Within HSE, NbAg3 [P4/nmm] (-1.5% uniaxial strain along [001], other dimensions held) is found to have a theoretical bandgap of 0.0 eV.
Within LDA (VWN), SbOBr [P4/nmm, #129] (+4.5% equibiaxial strain in (001)) is found to have a hole effective mass m_h* harmonically averaged over directions of 0.888 m0.
Ir₄SiGe [Pmn2₁, #31] was studied in r2SCAN+rVV10, where its average volume per atom equals 14 A^3/atom.
Within PET-OMat-S (machine-learned potential), MgAg₂ZrSe₄ [I4̄, #82] (using the MgAg₂TiSe₄ cell parameters) is found to have a B_0 of 57 GPa.
Within r²SCAN, Sn₄Ge₁₀SiC [P1, #1] (-0.75% equibiaxial strain in (001)) is found to have a unit-cell edge length a of 6.940 Å, a unit-cell edge length b of 8.088 Å, a lattice parameter c of 8.173 Å, a crystal density of 5.473 g cm⁻³, an average nearest-neighbor distance ⟨d_NN⟩ of 2.349 Å and a minimum first-shell distance around C of 2.040 Å.
Ni3In2Te2 [C2/m] was studied in PET-OMat-S (machine-learned potential), where its Hill-averaged shear modulus G_H equals 30.00 GPa, its E_Hill equals 79.27 GPa, its Poisson's ratio (Voigt–Reuss–Hill average) equals 0.321, its longitudinal wave velocity of the polycrystalline aggregate equals 3.788 km/s, its isotropic aggregate V_S equals 1.944 km/s and its θ_D^el equals 239.8 K.
BaScRhO₆ [P3̄1c, #163] (-1% equibiaxial strain in (0001)) was studied in GGA-PBEsol, where its total magnetic moment per atom equals 0.1 μ_B/atom.
MnPt7Si2 [I4/mmm] was studied in GGA-PBEsol, where its density of states N(E) averaged over approximately E_F ± 0.2 eV equals 0.439 states/eV per atom, its spin polarization near the Fermi level equals 9.70 %, its largest local magnetic moment (spin contribution) equals 3.756 Bohr magnetons, its magnetocrystalline anisotropy energy (MAE, easy axis positive) equals -0.276 meV/atom, its magnetocrystalline anisotropy energy density (positive for an easy axis) equals -2.941 MJ/m³ and its orbital magnetic moment μ_L of the most magnetic species equals 0.028 Bohr magnetons.
BiScCl₆ [R3̄, #148] was studied in GGA-PBEsol, where its elastic stiffness coefficient c13 equals 16.85 GPa, its elastic stiffness coefficient c33 equals 44.07 GPa, its elastic stiffness coefficient c44 equals 21.96 GPa, its Poisson's ratio (Voigt–Reuss–Hill average) equals 0.219, its longitudinal wave velocity of the polycrystalline aggregate equals 3.358 km/s and its isotropic aggregate V_S equals 2.013 km/s.
NbGe₂ [I4/mmm, #139] (+0.75% equibiaxial strain in (001)) was studied in r²SCAN, where its unit-cell edge length a equals 3.412 Å, its lattice parameter c equals 8.479 Å, its crystal density equals 8.012 g cm⁻³, its average nearest-neighbor distance ⟨d_NN⟩ equals 2.773 Å, its minimum first-shell distance around Ge equals 2.769 Å and its distance from Ge to its farthest first-shell neighbor equals 2.855 Å. Experimentally, unstrained NbGe2 (CrSi2 type, P6222) has a density of 8.295 g/cm³ (X-ray density).
Within GGA-PBEsol, Mn₂CuPdNi₂ [P4/mmm, #123] (at 4 gigapascals) is found to have a density of states N(E) averaged over approximately E_F ± 0.2 eV of 0.499 states/eV per atom, a spin polarization near the Fermi level of -6.92 % and a largest local magnetic moment (spin contribution) of 3.476 Bohr magnetons.
Within rVV10, C14H10In2Cl4O4 [P-1] (remark: doubtful: it relaxed to a cell whose proportions differ from the given one's by over 8%) is found to have a lowest q = 0 optical phonon frequency ν_opt (minus sign if imaginary) of 49.63 cm-1.
C22H15I2O6P [P1] was studied in rVV10 (remark: without LO-TO splitting), where its highest optical phonon frequency at Γ equals 3168 cm-1.
Within GGA-PBEsol, Hf₂Co₃Ni₄ [C2/m, #12] (-2.4% equibiaxial strain in (010), other strain components zero) is found to have a density of states N(E) averaged over approximately E_F ± 0.2 eV of 0.892 states/eV per atom, a spin polarization near the Fermi level of -17.67 %, a largest local magnetic moment (spin contribution) of 0.822 Bohr magnetons, an E_strain of 23.10 meV/atom and a mean in-plane stress σ_∥ (positive = tensile) of -13.21 GPa.
Within MACE-MPA-0 (machine-learned potential), AlRu2MoN4 [P3m1] is found to have an average volume per atom of 10 A^3/atom.
Mg₂HgZn₂Se₅ [R3m, #160] was studied in SevenNet-l3i5 (machine-learned potential), where its formation energy equals -0.8 eV per atom.